1. N_O near the a-SiO₂/a-InGaZnO₄ interface, a-InGaZnO₄ side, 3.0 Å from interface 1, local coordination 1 Ga + 1 In + 2 Zn: HSE06 (remark: one site in one model; this method missed its lab check) isotropic N-14 hyperfine coupling of the atom with the most spin (charge state +2) 36.7 MHz